At the r²SCAN+rVV10//rev-vdW-DF2 level, the elementary step RuCl4(ads) + H(ads) → RuCl3(ads) + HCl(ads) on the Al-terminated (100) surface of RuAl (remark: the same calculation in rev-vdW-DF2 missed its lab check; only an estimate, as no saddle converged) shows an E_act vs. separately adsorbed reactants of 2.78 eV.

At the r²SCAN+rVV10 level, an S atom (in C2H5S; bonded to C, and to Si of the surface; accepting an H bond from O) of the adsorbed product of the step OH* + EtSH → SEt* + H2O on α-cristobalite SiO2(101) surface with 4.9 single silanol groups per nm² (at a coverage of 0.61/nm²) (remark: the product may have lower forms) shows a bonded S–C distance of 1.85 angstrom, a bond length between adsorbate S and surface Si of 2.12 angstrom, a H···acceptor distance of the hydrogen bond accepted from O of 2.58 angstrom and a vertical position with respect to the top non-H surface atom prior to adsorption of 0.2 angstrom.

According to HSE06, Os(Si) in β-Si3N4 (space group P63/m, no. 176) (spin-polarized, total moment 0 μB at charge state -2 and 1 μB at charge state -3) (remark: one charge is never the lowest (negative U); the spin is unsure; such values missed their lab check) has a 0 K emission peak width (FWHM) for capture of a CBM electron by the -2 charge state of 0.49 eV and an emission FWHM at 0 K for hole capture in charge state -3 of 0.55 eV.

At the DD-PBE0 level, interstitial O in a non-crystalline In-Ga-Zn mixed oxide (In:Ga:Zn = 1:3:2 by moles of metal) (at a site where it rests at charge 0 as a peroxide ion, with O bonded to Ga at 1.87 Å, Zn at 2.13 Å, In at 2.46 Å, and O bonded to In at 2.18 Å, In at 2.26 Å) (remark: a learned potential made the glass; not checked against measurements, and a related check on crystals missed; a single hole may be bound too weakly; one site in one model) shows a (0/1−) defect level below the bottom of the conduction band of 1.30 eV, a (1−/2−) defect level below the bottom of the conduction band of 2.06 eV, a (0/1−) defect level above the top of the valence band of 2.68 eV and a (1−/2−) defect level above the top of the valence band of 1.92 eV.

At the rev-vdW-DF2 level, an ordered monolayer of the carboxylic acid C13H23F3O2 (R-COOH → RCOO* + ½ H2, R = 12,12,12-trifluorododecyl) on bare Cu(111) (3.64 molecules per nm², 1 per cell) (remark: this kind of calculation missed its lab check; such changes were mostly too negative) shows a work function shift ΔΦ on coating of -0.17 eV.

At the LDA on r²SCAN+rVV10 geometries level, a substrate-free SnO2 film (tetragonal rutile, P42/mnm) with (001) orientation and 5 layers of cations (no adsorbates) (remark: not checked against measurements) shows a surface energy (mean of both faces) of 2.31 J/m^2, a total energy minus that of the bulk rutile (P42/mnm) phase of 1299.7 meV per cation and an abs. face-to-face vacuum-level offset of 0.00 eV.

According to rev-vdW-DF2, a vacancy of Mo beside an adatom of H in free-standing monolayer 2H-MoSe2 (remark: such values missed their lab check) has a (1−/2−) defect level above the top of the valence band of 1.71 eV, a (1−/2−) defect level below the bottom of the conduction band of -0.22 eV and a position of the -1/-2 defect transition level relative to E_vac of -3.82 eV.

According to r²SCAN+rVV10, Hf0.5Zr0.5O2 in the tetragonal P42/nmc structure with Er replacing 6.25% of the cations, charge-balanced by vacancies on 1.56% of the O sites (film constrained in plane to the (001) net of the polar phase, biaxially strained by 0%, own lowest-energy orientation, alloy modeled by one Hf15Zr15Er2O63 SQS) (remark: the tetragonal cell is distorted, and is tetragonal only on average) has a mean Bader net atomic charge on erbium of 2.23 e, a mean Bader net atomic charge on hafnium of 2.73 e, a mean Bader net atomic charge on zirconium of 2.69 e and a mean Bader net atomic charge on oxygen of -1.36 e.